First-principles data

Task: estimate the r2SCAN result for NiSi (MnP-type), (111) twin boundary, Sb on Si site (Si-site substitution at the site of greatest compression, GB area per solute 1.14 nm²) (remark: not checked against measurements).
Answer: impurity segregation energy with respect to a substitutional lattice site in bulk NiSi (negative if bound) -0.01 eV

Task: estimate the r2SCAN + SOC + Boltzmann transport with a constant mean free path result for RhPb2 in I4/mcm (r2SCAN structure) (remark: the same calculation in r2SCAN missed its lab check; the mean Hall coefficient's sign depends on the scattering that is assumed).
Answer: initial slope dρ_H/dB of the ordinary Hall resistivity for B ∥ a at 295 K (negative if electron-like) 1.68 ×10⁻¹⁰ m³/C, normal Hall coefficient at 295 K in a weak magnetic field parallel to c (negative for n-type conduction) -4.27 ×10⁻¹⁰ m³/C and direction-averaged ordinary low-field Hall coefficient RH at 295 K (negative for electrons) -0.303 ×10⁻¹⁰ m³/C

Q: What does PBEsol + Landauer transport give for Cu solute at the Al Σ5(310)[001] STGB (fcc) (interstitial solute, 0.99×10¹⁴ atoms/cm²) (remark: the same calculation in r2SCAN missed its lab check on pure metals' clean boundaries; may not be converged)?
A: The change in specific resistance relative to the clean grain boundary is -0.001 fΩ m², the area-specific resistance is 0.316 fΩ m², the mean reflection coefficient for electrons is 32.4 % and the area-normalized Landauer conductance is 1.024 ×10¹⁵ S/m².

Q: What does r2SCAN+rVV10 give for an N atom (in C6H18HfN3; bonded to 2 C and Hf) of the adsorbed product of the step Hf(NMe2)4 → Hf(NMe2)3* + NMe2* on ZrO2(-111) (monoclinic, clean surface) (adsorbed at an areal density of 0.75/nm²) (remark: the product may have lower forms)?
A: The N–C bond length is 1.45 Å, the N–Hf bond length is 2.03 Å and the vertical distance above the highest heavy atom of the adsorbate-free surface is 2.8 Å.

Task: estimate the HSE06 on r2SCAN geometries result for 1.85 at.% As-substituted Si (Fd-3m, impurity density 9.2×10²⁰ cm⁻³) (periodically doped with neutral impurities, r2SCAN cell parameters from before doping, excluding SOC) (remark: this method missed its lab check).
Answer: calculated dopant-induced band-gap change ΔEg between host-derived band edges -0.029 eV

Q: What does scalar-relativistic r2SCAN give for a pair of neutral O and Bi atoms in vacuum (lowest-energy electronic state found)?
A: The HOMO eigenvalue at an interatomic distance of 1.8 Å is -4.51 eV.

Task: estimate the HSE06 on r2SCAN geometries result for an O atom (bonded to 2 Ga and 1 Zn; 3.08 Å from the defect) at interstitial H (charge -1; as H on metal; nearest metals Zn at 1.6 Å, Zn at 1.9 Å, Ga at 2.2 Å, Ga at 3.0 Å and Ga at 3.1 Å) in amorphous Ga-Zn oxide (Ga:Zn = 1:1) (remark: such values missed their lab check; a learned potential made the glass; usually not the lowest form at this charge).
Answer: ¹⁷O QCC (C_Q) 5.19 MHz

Q: What does PBEsol on r2SCAN+rVV10 geometries give for a polar Pca2_1 Hf0.5Zr0.5O2(001) slab between the (110) faces of two tungsten electrodes shorted together (8 cation planes thick, ordered alloy, bcc W strained to fit the film, abrupt single-domain model, polarization counted from cubic fluorite, with 1 O added for each outermost cation at its top interface, polarized toward the top interface) (remark: not checked against measurements)?
A: The Φn(top interface) − Φn(stoichiometric top interface) is -0.41 eV.

Q: What does RPBE on rescaled r2SCAN geometries give for a suspended (110)-oriented film, 1.2 nm in thickness, of titanium(III) nitride in Fm-3m (8 atomic layers thick, [1-10] transport direction, T = 300 K) (remark: not checked against measurements)?
A: The G_ball/W (ΔEF = -0.2 eV) is 11.7 G₀/nm, the G_ball/W (ΔEF = -0.1 eV) is 12.0 G₀/nm, the G_ball/W (ΔEF = +0.1 eV) is 11.6 G₀/nm and the G_ball/W (ΔEF = +0.2 eV) is 12.3 G₀/nm.

Task: estimate the LAK on r2SCAN geometries result for a Zn atom (bonded to 4 O; 2.87 Å from the defect) at interstitial H (charge +1; as a hydroxyl; nearest metals Ga at 2.4 Å, In at 2.7 Å, Ga at 2.8 Å, Zn at 2.9 Å and In at 3.5 Å) in amorphous InGaZnO4 of low density (5.53 g/cm³) (remark: such values missed their lab check; a learned potential made the glass).
Answer: ⁶⁷Zn NMR quadrupolar coupling parameter C_Q 26.8 MHz

Task: estimate the LAK on r2SCAN geometries result for an O atom (bonded to 4 In; 3.06 Å from the defect) at an O vacancy (charge 0; the missing O was bonded to 4 In; nearest metals In at 1.8 Å, In at 2.0 Å, In at 2.6 Å, In at 3.0 Å and In at 3.7 Å) in amorphous In2O3 (remark: such values missed their lab check; a learned potential made the glass; it may ionize in a larger cell).
Answer: ¹⁷O QCC (C_Q) -2.83 MHz

Q: What does DD-PBE0 on HSE06 geometries give for a N vacancy neighboring an interstitial H atom in beta-trisilicon tetranitride in P63/m (charge -1, spin 1/2, on the N site with 3 Si at a mean 1.74 Å, about C1 symmetry, nucleus: Si with 4 N at 1.73 to 1.74 Å, 3.08 Å from the atom with the most spin) (remark: this charge is never the stable one; the isotropic part lacks core polarization)?
A: The ²⁹Si isotropic hf coupling (Axx + Ayy + Azz)/3 is -48.7 MHz and the anisotropic part b of the silicon-29 hyperfine interaction (where A∥ = a + 2b) is -2.95 MHz.